Calculated properties

With PBEsol on HSE06 geometries, we obtain for the point defect V_{In} in bixbyite indium(III) oxide (charge -2, spin 1/2, on the In site with 6 O at a mean 2.19 Å, about C1 symmetry, nucleus: In with 6 O at 2.15 to 2.20 Å, 2.2 Å from the atom with the most spin) (remark: this charge is never the stable one) a ¹¹⁵In nuclear quadrupole coupling constant of 164 MHz and a spin-up minus spin-down electron count in the atom's Voronoi cell of -0.004 electrons.